Compound & Symmetry & Theory & Remark & Result \\
\hline
cubic Rb$_{2}$Se (111)/tetragonal Ca$_{3}$BN$_{3}$ (110) heterostructure & - & r2SCAN+rVV10 with HSE06 band edges & - & VBM of Rb$_{2}$Se relative to Ca$_{3}$BN$_{3}$ -1.99 eV; CBM of Rb$_{2}$Se relative to Ca$_{3}$BN$_{3}$ -0.649 eV \\
W$_{3}$Mn gate electrode on amorphous HfO$_{2}$ & - & DFT-r2SCAN & a learned potential made the glass; this method failed a lab check: effective work function on HfO₂ & effective work function 3.88 eV \\
Ti$_{3}$Sr gate electrode on amorphous ZrO$_{2}$ & - & DFT-r2SCAN & a learned potential made the glass; this method failed a lab check: effective work function on HfO₂ & effective work function 3.48 eV \\
Sb (0001)/tetragonal zirconia-type HfO$_{2}$ (001) interface & - & r2SCAN+rVV10 with HSE06 band edges & - & Schottky barrier to the conduction band 1.72 eV \\
NaCl-type PaN (111) on a cubic SrS (100) substrate & - & r2SCAN+rVV10 & this method failed a lab check: work of separation & work of separation W$_{sep}$ 0.862 J m⁻² \\
V (110)/SrO (001) interface & - & r2SCAN+rVV10 with HSE06 band edges & - & Schottky barrier to the conduction band 0.771 eV \\
film of cubic MgPd (100) on monoclinic As$_{2}$Se$_{3}$ (010), fit 2 & - & r2SCAN+rVV10 with HSE06 band edges & this method failed a lab check: a barrier's change between two metals on one substrate & Schottky barrier to the conduction band 1.16 eV; Schottky barrier to the valence band 0.805 eV \\
TaC (100)/1L SnO junction & - & r2SCAN+rVV10 & - & work of separation without relaxation 0.715 J m⁻²; out-of-plane spacing between the 2D layer and the electrode 2.98 Å; contact work function 3.62 eV; vacuum level with the sheet relative to that without it -0.179 eV \\
monoclinic SrNb$_{2}$O$_{6}$ (010)/monoclinic ZrSe$_{3}$ (001) heterostructure & - & r2SCAN+rVV10 with HSE06 band edges & - & VBM of SrNb$_{2}$O$_{6}$ relative to ZrSe$_{3}$ -1.95 eV; CBM of SrNb$_{2}$O$_{6}$ relative to ZrSe$_{3}$ 1.62 eV \\
cubic TiPtSn (110) on a cubic BP (110) substrate & - & r2SCAN+rVV10 & - & work of separation W$_{sep}$ 2.39 J m⁻²; shortest nearest-neighbour distance across the interface 2.32 Å; interface dipole potential step ΔV -1.10 eV \\
tetragonal La$_{2}$Ni$_{4}$ZnGe$_{3}$ & P4mm, #99 & DFT-r2SCAN & the magnetic order is undecided & largest local moment 0.40 Bohr magnetons; saturation magnetisation μ_0M_s 0.06 T; magnitude of the spin polarization at the Fermi level 13 %; E(lowest non-FM order) − E(FM) 0.0 meV per magnetic atom \\
LuTa gate electrode on amorphous HfO$_{2}$ & - & r2SCAN with HSE06 band edges & a learned potential made the glass; doubtful & Schottky barrier to the valence band 4.51 eV \\
film of WC-type ZrTe (10-11) on anosovite-type Ta$_{3}$N$_{5}$ (001) & - & r2SCAN+rVV10 with HSE06 band edges & this method failed a lab check: a barrier's change between two metals on one substrate & Schottky barrier to the conduction band 0.0801 eV; Schottky barrier to the valence band 2.16 eV \\
GaSb (110) with a ZrC overlayer & - & DFT-r2SCAN & - & γ$_{int}$ 0.379 J m⁻² \\
tetragonal PrOI (001) on a hexagonal MoSe$_{2}$ (0001) substrate, fit 2 & - & r2SCAN+rVV10 & - & work of separation W$_{sep}$ 0.243 J m⁻²; shortest nearest-neighbour distance across the interface 3.87 Å; interface dipole potential step ΔV -0.131 eV \\
rhombohedral AgScO$_{2}$ (01-12) on a cubic Si (111) substrate, fit 2 & - & r2SCAN+rVV10 & - & shortest nearest-neighbour distance across the interface 1.68 Å \\
Fd-3m MgSc2S4(110) on F-43m InP(110) & - & r2SCAN+rVV10 with HSE06 band edges & - & VBM of MgSc$_{2}$S$_{4}$ relative to InP -0.653 eV; CBM of MgSc$_{2}$S$_{4}$ relative to InP 0.573 eV \\
monoclinic Lu$_{2}$WO$_{6}$ (101) on a tetragonal ZnP$_{2}$ (001) substrate & - & r2SCAN+rVV10 & - & work of separation W$_{sep}$ 0.833 J m⁻²; shortest nearest-neighbour distance across the interface 1.98 Å; interface dipole potential step ΔV -0.170 eV \\
2D heterostructure LaOI/WSi$_{2}$N$_{4}$ & - & r2SCAN+rVV10 with HSE06 band edges & this method failed a lab check: barrier for holes & VBM of WSi$_{2}$N$_{4}$ relative to LaOI 1.30 eV \\
film of CsCl-type VTc (110) on β-BiF$_{3}$ (100), fit 2 & - & r2SCAN+rVV10 with HSE06 band edges & this method failed a lab check: a barrier's change between two metals on one substrate & Schottky barrier to the valence band 4.18 eV \\
cubic BaO (100) on a tetragonal PtS (110) substrate & - & r2SCAN+rVV10 & - & work of separation W$_{sep}$ 0.868 J m⁻²; shortest nearest-neighbour distance across the interface 1.99 Å; interface dipole potential step ΔV -2.70 eV \\
P-3m1 MgO2H2(0001) on R-3m B6P(0001), fit 2 & - & r2SCAN+rVV10 with HSE06 band edges & - & VBM of MgO$_{2}$H$_{2}$ relative to B$_{6}$P 1.01 eV; CBM of MgO$_{2}$H$_{2}$ relative to B$_{6}$P 4.35 eV \\
film of hexagonal Mg (0001) on tetragonal AgInS$_{2}$ (101), fit 4 & - & r2SCAN+rVV10 with HSE06 band edges & this method failed a lab check: a barrier's change between two metals on one substrate & Schottky barrier to the conduction band -0.168 eV; Schottky barrier to the valence band 1.62 eV \\
α-NaFeO2-type KBiS$_{2}$ (10-14)/trigonal SiO$_{2}$ (10-10) heterostructure & - & r2SCAN+rVV10 with HSE06 band edges & - & VBM of KBiS$_{2}$ relative to SiO$_{2}$ 2.25 eV; CBM of KBiS$_{2}$ relative to SiO$_{2}$ -3.92 eV \\
cubic CaSe (100) on a cubic C (100) substrate, fit 3 & - & r2SCAN+rVV10 & - & shortest nearest-neighbour distance across the interface 2.04 Å \\
film of tetragonal TiAlN$_{2}$ (001) [rock salt (100)] on cubic ScAuSn (100) & - & r2SCAN+rVV10 with HSE06 band edges & this method failed a lab check: a barrier's change between two metals on one substrate & Schottky barrier to the conduction band 0.282 eV; Schottky barrier to the valence band -0.126 eV \\
cubic Rb$_{2}$Se (110)/monoclinic Ga$_{2}$O$_{3}$ (100) heterostructure & - & r2SCAN+rVV10 with HSE06 band edges & - & VBM of Rb$_{2}$Se relative to Ga$_{2}$O$_{3}$ 2.18 eV; CBM of Rb$_{2}$Se relative to Ga$_{2}$O$_{3}$ 0.646 eV \\
film of tetragonal VNi$_{3}$ (001) on trirutile-type MgTa$_{2}$O$_{6}$ (101) & - & r2SCAN+rVV10 with HSE06 band edges & this method failed a lab check: a barrier's change between two metals on one substrate & Schottky barrier to the conduction band 0.735 eV; Schottky barrier to the valence band 3.71 eV \\
Fm-3m Yb(100) on I41/a BaMoO4(112), fit 2 & - & r2SCAN+rVV10 with HSE06 band edges & this method failed a lab check: a barrier's change between two metals on one substrate & Schottky barrier to the conduction band 0.645 eV; Schottky barrier to the valence band 4.88 eV \\
tetragonal V$_{3}$B$_{2}$ (110) on an orthorhombic NdRhO$_{3}$ (001) substrate & - & r2SCAN+rVV10 & - & shortest nearest-neighbour distance across the interface 1.83 Å; interface dipole potential step ΔV 0.670 eV \\
P-3m1 Tm2O2S(0001) on Pnma MoO3(100) & - & r2SCAN+rVV10 & - & work of separation W$_{sep}$ 0.334 J m⁻²; shortest nearest-neighbour distance across the interface 2.48 Å; interface dipole potential step ΔV -0.933 eV \\
2D heterostructure AlOCl/PdS$_{2}$ & - & HSE06 with r2SCAN's spin-orbit shift & - & calculated band gap E$_{g}$ of PdS$_{2}$ 2.21 eV; calculated band gap E$_{g}$ of AlOCl 7.51 eV \\